CH2CHCH2* + O* → CH2CHCH* + OH* step on the (110) surface of Mo by r2SCAN+rVV10//rev-vdW-DF2 (remark: not checked against measurements) -> surface reaction energy ΔE, each adsorbate in its own cell 0.76 eV
β-Si3N4(0001) with 6.0 OH and 6.0 NH per nm², reaction O-H* + Ru(cymene)(chd) → O-Ru(cymene)(chd·H)* (Ru(cymene)(chd) = (1,3-cyclohexadiene)(p-cymene)ruthenium), 1.50 nm² cell by optB88-vdW//r2SCAN+rVV10 (remark: not checked against measurements; the slab has a lower form) -> reaction energy with the products still adsorbed, referenced to the separated reactants -0.63 eV
clean Ru(0001) surface, reaction Hf(NMe2)4 → Hf(NMe2)3* + NMe2* (Hf(NMe2)4 = tetrakis(dimethylamido)hafnium) at a full inhibitor layer of benzotriazole (bound by benzotriazole → C6H5N3*; 1.9 per nm²), slab cell with a surface area of 1.57 nm² by optB88-vdW//r2SCAN+rVV10 (remark: not checked against measurements) -> reaction energy with the products still adsorbed, referenced to the separated reactants -1.50 eV
reaction Si2H6* → 2 SiH3* on Si-terminated C54-TiSi2(111) precovered with 8.8 Br per nm², lateral cell area: 1.36 nm² by RPBE//rev-vdW-DF2 (remark: not checked against measurements; the surface itself rearranges; an adsorbed state may be short-lived; the layer has a lower arrangement that the search missed; may include a further rebuilding of the surface; the layer is metastable) -> surface reaction energy ΔE, each adsorbate in its own cell 2.23 eV
the reaction CH3C* → CH3* + C* on Cu(111) by RPBE//rev-vdW-DF2 (remark: not checked against measurements) -> surface reaction energy ΔE, each adsorbate in its own cell 2.10 eV
amorphous SiO2 with a surface OH concentration of 4.1 per nm², reaction O-H* + O-AlCl2* → (O)2AlCl* + HCl (later ligand exchange; following O-H* + AlCl3 → O-AlCl2* + HCl; the grafted Al is bonded to one O and one OH of the surface), lateral cell area of 1.45 nm² by ωB97M-V//r2SCAN+rVV10 (remark: not checked against measurements; one patch of a glass that a learned potential made) -> energy of reaction to the separated products, best of the sites examined 1.35 eV
decomposition of adsorbed SiHN(C(CH3)(NCH3))(CH3) to adsorbed N,N'-dimethylacetamidinate and adsorbed SiH over Rh(111), Me-amd: N,N'-dimethylacetamidinate by optB88-vdW//rev-vdW-DF2 (remark: not checked against measurements) -> surface reaction energy ΔE, each adsorbate in its own cell -0.10 eV
Si(100)-(2×1):H with one H per dimer atom, reaction Si-H* + Si2H6 → Si-SiH3* + SiH4, slab cell with a surface area of 1.18 nm² by optB88-vdW//r2SCAN+rVV10 (remark: not checked against measurements) -> reaction energy with the products still adsorbed, referenced to the separated reactants -0.57 eV, reaction energy from the separated reactants to the separated products -0.36 eV, product desorption energy 0.21 eV
the reaction BO* → B* + O* on W(110) by RPBE//rev-vdW-DF2 (remark: not checked against measurements) -> surface reaction energy ΔE, each adsorbate in its own cell -0.37 eV
splitting of surface-bound HF into adsorbed fluorine and hydrogen atoms on Al-terminated Al3Ti(110) by r2SCAN+rVV10//rev-vdW-DF2 (remark: not checked against measurements) -> surface reaction energy ΔE, each adsorbate in its own cell -1.49 eV
dissociation of adsorbed CCH2CHCCCH2CHC into adsorbed CCHCH2CCCHCHC and H on Ir(111) by rev-vdW-DF2 (remark: not checked against measurements) -> surface reaction energy ΔE, each adsorbate in its own cell -0.19 eV
Si(001) 2×1 surface with the first layer replaced by Ge, without co-adsorbates, reaction PH2* → PH* + H* (decomposition of an adsorbed fragment; the group's H moves to a surface Ge atom that is two bonds from its site, and its P atom bonds to a surface Ge atom that is two bonds from its site) at the two atoms of one dimer (Ge-PH2 and Ge-H), lateral cell area of 2.36 nm² by RPBE//r2SCAN+rVV10 (remark: not checked against measurements) -> ΔEr (product at best site found) 0.14 eV